Computed values

Q: What does HSE06 on r²SCAN geometries give for Si-site Nb impurity at the Frank partial bounding an extrinsic stacking fault in Si (space group Fd-3m) (Burgers vector 1/3⟨111⟩, line along ⟨110⟩, fault plane (111), core structure: 5/7 ring, with every atom fourfold, one defect per 15.4 Å of line) (remark: the same calculation in r2SCAN missed its lab check)?
A: The defect–dislocation interaction energy, attraction counted as positive, Fermi energy 0.19 eV above the valence band edge is 1.98 eV and the defect–dislocation interaction energy, attraction counted as positive, Fermi energy 0.8 eV above the valence band edge is 2.06 eV.

Q: What does binary-encounter-Bethe (BEB) theory on G0W0 levels//ωB97X-D3(BJ) give for gaseous AlCpH (name: (cyclopentadienyl)hydridoaluminium) (remark: not checked against measurements)?
A: The E(σ_max) for electron-impact ionization is 64 eV.

Q: What does RPBE//r²SCAN+rVV10 give for the reaction Hf(HCOO)3* + F* + HCOOH(g) → Hf(HCOO)4* + HF(g) at the added Hf atom (originally bonded to 6 F) on HfF4(100) with one added HfF4 unit (1.52 nm² cell) (remark: not checked against measurements)?
A: The reaction energy of the ligand's uptake is 1.07 eV.

Task: estimate the r²SCAN+rVV10 result for the etch step *In + *OH + HF(g) + NH3(g) → *In-F + H2O(g) + NH3(g) (HF turning OH into H2O, with NH3 as the proton's relay) on hydroxylated bixbyite-type In2O3(111), 3.4 bridging OH/nm² (1.78 nm² surface cell) (remark: not checked against measurements; a higher saddle may lie on the way; the barrier may be largely the molecule's release from another site; the saddle covers only a later part of the step).
Answer: activation energy from the adsorbed state 0.19 eV and relative TS energy (separated reactants = 0) -1.82 eV

Q: What does DFT (LDA) give for wurtzite-type GaN with zinc substituted on 8.33% and titanium on 8.33% of the cation sites ((0001) film, 0% biaxial strain, Ga40Zn4Ti4N48 SQS cell, homogeneous polarization switching via the h-BN-like structure) (remark: the same calculation in r2SCAN+rVV10 missed its lab check; real films switch at far lower fields)?
A: The intrinsic coercive field from the maximum slope of the switching path, forward is 37.4 MV/cm and the intrinsic coercive field from the maximum slope of the switching path, backward is 36.8 MV/cm.

Task: estimate the RPBE//rev-vdW-DF2 result for the reaction ZrCpCl3* + SiH3* → ZrCpCl2* + SiH3Cl* on Si-terminated ZrSi2(021) (axes c < a < b) (remark: this method puts whole depositions too far uphill).
Answer: reaction energy with each species adsorbed separately 0.44 eV

Q: What does DD-PBE0 on HSE06 geometries give for a Ga atom occupying a Mg lattice site next to a B atom occupying a Mg lattice site in B1 MgO (charge +1, spin 1/2, about Cs symmetry, nucleus: Ga with 6 O at 1.96 to 2.13 Å, part of the defect, 3.47 Å from the atom with the most spin) (remark: this charge is never the stable one)?
A: The ⁶⁹Ga quadrupole coupling constant is -9.72 MHz and the net spin within the atom's Voronoi cell is -0.001 electrons.

Q: What does binary-encounter-Bethe (BEB) theory on Hartree-Fock orbitals with an ωB97M-V threshold give for gaseous MgCl(NHMe) (name: chloro(methylamido)magnesium) (remark: this method missed its lab check)?
A: The peak value of the total electron ionisation cross-section Q_ion is 11.3 Å².

Task: estimate the HSE06-D3(BJ)//r²SCAN+rVV10 with a ωB97M-V cluster correction result for the reaction O-H* + Si2Cl6 → O-Si(SiCl3)Cl2* + HCl (first ligand exchange; SiCl3 = trichlorosilyl) on α-quartz SiO2(10-10) with 7.6 vicinal silanols per nm² (1.31 nm² supercell) (remark: r2SCAN+rVV10 missed its lab check on barriers).
Answer: activation energy from the adsorbed state 0.70 eV, relative energy of the TS (separated reactants = 0) 0.05 eV, reverse activation energy relative to the adsorbed products 0.52 eV and overall Ea (max. rise from any state to a later state, incl. desorption) 0.70 eV

Q: What does DFT-r2SCAN give for IrSi (space group Pnma) (MnP-type phase, lattice parameters b < a < c, shear deformation in the (100)[010] system with relaxation of the other stresses)?
A: The τ_true(γ = 1.4%) is 1.44 GPa, the τ_true(γ = 3.5%) is 3.50 GPa, the τ_true(γ = 7%) is 6.30 GPa, the τ_true(γ = 10.5%) is 7.94 GPa, the τ_true(γ = 12.2%) is 8.35 GPa and the τ_true(γ = 14%) is 8.49 GPa.

Task: estimate the r²SCAN-D4/SMD//B3LYP-D4 result for Si-O bond cleavage in Si(OH)3-OH by H3PO4 in aqueous solution (2 additional explicit water molecules, 1 M etchant, associative mechanism) (remark: this method missed its lab check; the change with temperature is unreliable).
Answer: log₁₀(k_TST/s⁻¹) per bond (80 °C, [etchant] = 1 M) 4.6 and log₁₀(k_TST/s⁻¹) per bond (160 °C, [etchant] = 1 M) 4.2

Task: estimate the ωB97M-V/C-PCM//B3LYP-D4 result for the wet-etch step in which aqueous OH⁻ breaks the Si-Ge bond of the SiGe cluster model SiF3-Ge(GeH3)3 (3 additional explicit water molecules, 1 M etchant, associative mechanism) (remark: this method missed its lab check; rough, as its top isn't a saddle; ωB97M-V's barriers for Ge and SiGe are far above those from measured etch rates).
Answer: largest free energy barrier at 25 °C measured from the reactants or any preceding minimum 45.7 kJ mol⁻¹ and log₁₀(k_TST/s⁻¹) per bond (25 °C, [etchant] = 1 M) 4.8

Task: estimate the r²SCAN+rVV10 result for the reaction Ti-O + H2S → Ti-SH + H-O of one molecule with one Ti-O bond in TiO2 (amorphous) (adsorbate-free starting structure, one typical 2.17 Å bond, first shell of the target Ti: 6 O, of the leaving O: 3 Ti at 102° and 112° to the bond) (remark: a learned potential made the glass).
Answer: Bader charge on the attacked Ti atom 2.33 e and net Bader charge on the departing O -1.22 e

Task: estimate the PBEsol ΔSCF on r²SCAN geometries result for a Hf atom occupying an Al lattice site next to a Ga atom occupying an Al lattice site in wurtzite AlN (charge -1, atom: N with 3 Al at 1.79 to 1.95 Å and 1 Hf at 2.02 Å, 2.0 Å from the defect) (remark: such values missed their lab check).
Answer: N 1s core-level shift (CLS) referenced to the ideal bulk crystal -1.95 eV

Task: estimate the DD-RSH-CAM result for Au on B's site in zinc-blende BP (space group F-43m).
Answer: closest gold–phosphorus distance, charge state -1 2.23 angstrom and off-center distance of the Au dopant, charge state -1 0.13 angstrom

Task: estimate the binary-encounter-Bethe (BEB) theory on G0W0 levels//ωB97X-D3(BJ) result for gaseous LaH(OiPr)2 (name: hydridodiisopropoxolanthanum) (remark: not checked against measurements).
Answer: total electron-impact ionization cross section Q_ion(10 eV) 0.675 Å², total electron-impact ionization cross section Q_ion(12 eV) 2.09 Å², total electron-impact ionization cross section Q_ion(15 eV) 5.17 Å², total electron-impact ionization cross section Q_ion(20 eV) 11.3 Å², total electron-impact ionization cross section Q_ion(30 eV) 19.9 Å² and total electron-impact ionization cross section Q_ion(50 eV) 27.0 Å²

Q: What does r²SCAN+rVV10//rev-vdW-DF2 give for BH3* dissociation to BH2* + H* on O/Ru(0001) with 11.8 O atoms/nm² (surface cell area 1.02 nm²) (remark: the same calculation in rev-vdW-DF2 missed its lab check on clean surfaces' barriers)?
A: The ETS − EIS, with the adsorbed reactant as initial state is 0.14 eV, the reverse activation energy relative to the separately adsorbed products is 0.19 eV and the change in transition-state energy from the clean surface, with both energies relative to the gas is 1.43 eV.

Task: estimate the DFT-PBEsol result for C54 TiSi2 with Ta substituted on Ti sites at the (113) twin boundary (A = 0.72 nm² per solute, unit cell set with c > b > a) (remark: not checked against measurements; the fracture surfaces are metastable).
Answer: change in ideal work of separation per segregant atom, Rice-Wang thermodynamic model, segregant at its most favourable site on either fracture surface (negative if embrittling) -0.12 eV

Q: What does HSE06 + one-dimensional multiphonon theory give for a vacancy on the O sublattice next to a Ca atom occupying a Ga lattice site in β-Ga2O3 (space group C2/m) (Ga site with 6 O neighbours at a mean 2.00 Å and O site with 3 Ga neighbours at a mean 1.87 Å, magnetic moment 1 μ_B at q = 0 and 0 μ_B at q = -1, metastable configuration at q = 0) (remark: one charge is never the lowest (negative U); such values missed their lab check badly, and real capture can be far faster)?
A: The σn(T = 300 K) for direct multiphonon capture of an electron at a defect of charge 0 is 4.3e-14 cm², the σn(T = 150 K) for direct multiphonon capture of an electron at a defect of charge 0 is 3.8e-14 cm², the σn(T = 450 K) for direct multiphonon capture of an electron at a defect of charge 0 is 4.6e-14 cm², the direct multiphonon electron capture coefficient at room temperature for the defect in charge state 0 is 9.7e-07 cm³/s and the Ea of the electron capture cross section around 300 K, defect initially in charge state 0 is 0.01 eV.

Q: What does r²SCAN+rVV10 give for initially unpassivated TiN(100) with sulfur adsorbed to an areal density of 8.4 atoms/nm² (0.71 nm² surface cell) (remark: a rebuilt layer, which a real surface needn't reach; the slab may be too thin)?
A: The number of cleaved back bonds in the supercell is 12.

Q: What does r²SCAN with half a core hole give for an O atom (neighbours Ga at 1.92 Å (which has 4 O), In at 2.13 Å (6 O), In at 2.30 Å (6 O), In at 2.34 Å (6 O)) in amorphous oxide with a metal composition of In:Ga:Zn = 4:1:1 (undefected host, quenched structure no. 6, broadening width 1 eV, energies corrected to reproduce the experimental peak in ZnO) (remark: not checked against measurements; a learned potential made the glass)?
A: The O K-edge σ_abs at peak 1 of 2 is 1.30 Mb and the O K-edge XANES peak height (absolute cross section, 2nd of 2 peaks) is 1.09 Mb.

Task: estimate the LAK on r²SCAN geometries result for an In atom (bonded to 6 O at 2.09 to 2.34 Å) in amorphous indium zinc oxide with an atomic In:Zn ratio of 2:1 (defect-free quenched configuration #6) (remark: such values missed their lab check, which had only other elements; a learned potential made the glass).
Answer: ¹¹⁵In nuclear quadrupole coupling constant (C_Q) -147 MHz

Task: estimate the r²SCAN+rVV10 on rev-vdW-DF2 geometries result for an ordered monolayer of the thiol C10H5F17S (R-SH → RS* + ½ H2, R = 1H,1H,2H,2H-perfluorodecyl) on bare Ir(111) (2.24 molecules per nm², 1 per cell) (remark: this kind of calculation missed its lab check; such changes were mostly too negative).
Answer: coating-induced work function change -0.48 eV

Task: estimate the rev-vdW-DF2 result for the reaction MoBr4(g) + 12 SiH2Cl2(g) → MoSi2(s) + 8 SiHCl3(g) + 2 SiBr2(g) + 8 H2(g) (remark: this method missed its lab check, putting depositions too far uphill).
Answer: ΔE_elec of reaction -1.70 eV, Gibbs reaction energy at 200 °C, all gases at 1 bar each -4.21 eV, Gibbs reaction energy at 300 °C, all gases at 1 bar each -4.65 eV and Gibbs reaction energy at 400 °C, all gases at 1 bar each -5.11 eV

Task: estimate the HSE06 on r²SCAN+rVV10 geometries result for perovskite BaTiO3 with 1 Sr for Ba and 1 Hf for Ti in 8 formula units (one quasi-random cell, stress-free) (remark: not checked against measurements).
Answer: energy measured from the phase-separated perovskites 0.875 BaTiO3 + 0.125 SrHfO3 -9.9 meV per formula unit

Task: estimate the r²SCAN with HSE06 band edges result for interstitial Pd in zinc-blende ZnS (space group F-43m) (remark: a lower state may be missing; such peaks were too low in GaN).
Answer: PL peak position for radiative electron capture by the +1 charge state 1.61 eV

Q: What does CCSD(T)//ωB97X-D3(BJ) give for the gas-phase dissociative ionization e⁻ + Pt(CO)2(NCMe) → Pt(CO)(NCMe)⁺ + CO + 2 e⁻ (NCMe: acetonitrile) (remark: not checked against measurements)?
A: The thermochemical threshold at 0 K is 8.49 eV.

Task: estimate the DFT-r2SCAN result for an O vacancy holding one H in amorphous In-Al oxide (In:Al = 2:1) (remark: a learned potential made the glass; not checked against measurements; the RPA puts such levels lower in energy; some of its traps are shallow in r2SCAN, and may ionise in a larger cell; at some sites another trap is over 1 eV lower).
Answer: SD of the (+1/-1) CTL over sites 0.35 eV and spread (1σ) of the +1/-1 defect transition level over sites, once any downhill hop has occurred in each charge state 0.34 eV

Task: estimate the DFT-r2SCAN result for H diffusion along the Σ5 (210)[001] symmetric tilt grain boundary in fcc Ag (remark: this method missed its lab check).
Answer: diffusion activation energy along [001], including any defect formation 0.15 eV, diffusion activation energy along [1-20], including any defect formation 0.17 eV, minimum activation energy over directions, referenced to bulk diffusion -0.02 eV and difference between grain-boundary and bulk activation energies plus segregation energy (lowest-barrier direction) -0.20 eV

Q: What does rev-vdW-DF2 give for the reaction Si3H8* + Cl* → SiH3SiH2SiH2* + HCl* on Si-terminated tetragonal WSi2(112) precovered with 8.0 Cl per nm² (1.24 nm² cell) (remark: not checked against measurements; the surface itself rearranges; the layer rearranges into a lower form than its reference; the layer has a lower arrangement that the search missed; may include a further rebuilding of the surface)?
A: The reaction energy with each species adsorbed separately is 0.92 eV.

Q: What does DFT-HSE06 give for self-trapped holes (a peroxide at charge +2) in amorphous In-Ga-Zn oxide (In:Ga:Zn = 1:1:2) (on atoms within a few Å of an O site at the valence band maximum, originally bonded to Zn at 1.95 Å, Zn at 2.02 Å, In at 2.12 Å and In at 2.35 Å) (remark: a learned potential made the glass; not checked against measurements, and a related check on crystals missed; one site in one model)?
A: The trap depth Ec − Et (0/+2) is 1.67 eV and the trap level Et − Ev (0/+2) is 0.93 eV.

Task: estimate the DFT-r2SCAN result for an O atom (bonded to 1 In, 1 Ga and 1 Zn; 3.30 Å from the defect) at interstitial H (charge +1; as a hydroxyl; nearest metals In at 2.7 Å, In at 2.8 Å, Zn at 2.8 Å, Zn at 2.8 Å and Ga at 3.1 Å) in amorphous oxide with a metal composition of In:Ga:Zn = 2:1:3 (remark: not checked against measurements; a learned potential made the glass; includes a lasting rearrangement of the glass; without the cell's charged background, about 0.2 eV higher per unit of positive charge; with the core hole its sign may differ).
Answer: O 1s binding energy shift in the initial-state approximation, relative to the O mean in the pristine film 0.13 eV and initial-state O 1s core-level binding energy shift relative to the same atom in the defect-free structure 0.06 eV